Simulation summary

| Formula | Method | E_f [eV atom⁻¹] | measured |
|---|---|---|---|
| B1 HoN | rev-vdW-DF2 | -1.94 | formation enthalpy = -356 kJ/mol (rock salt) |